| crystal | space group | system | method | r2SCAN molecular adsorption energy of H$_{2}$O [eV] |
|---|---|---|---|---|
| CeNiRu2B2 | Cmmm | (201) surface | DFT (r2SCAN) | -0.88 |